## Fe₂Ga₅Hf₄ (P2/m, No. 10)
r2SCAN results
5d orbital population per Hf atom (occupied states): 3.1
hafnium 5d band centre (filled states only, Fermi level at zero): -2.34 eV
3d orbital population per Fe atom (occupied states): 6.9
iron 3d band centre (filled states only, Fermi level at zero): -1.92 eV
4s orbital population per Ga atom (occupied states): 1.1
gallium 4s band centre (filled states only, Fermi level at zero): -6.69 eV

## BiC₄Y₈ (C2/m, No. 12)
r2SCAN results
formation energy per atom: -0.5 eV per atom